{"formula": "low-cristobalite SiO₂(101) with 4.9 single silanol groups per square nanometre", "case": "reaction O-Hf(NEtMe)3* + H2O + H2O → O-Hf(NEtMe)2(OH)* + HNEtMe + H2O (co-reactant's ligand exchange; following O-H* + Hf(NEtMe)4 → O-Hf(NEtMe)3* + HNEtMe; the grafted Hf is bonded to one O and one OH of the surface), periodic surface cell, 1.63 nm²", "xc": "r2SCAN+rVV10", "lower bound on the imaginary frequency of the transition state [cm^-1]": 736}
{"formula": "Si(100)(2×1)-H, one H atop each dimer atom", "case": "etch step (*Ge)2(*SiH)SiF + HF(g) + H2O(g) → (*Ge)(*SiH)SiF2 + *GeH + H2O(g) (HF breaking the Si-Ge back bond, with H2O as the proton's relay; Ge in place of two of the site's Si neighbours), 1.18 nm^2 surface supercell", "xc": "r2SCAN+rVV10", "remark": "the saddle covers only a later part of the step", "lower bound on the imaginary frequency of the transition state [cm^-1]": 178}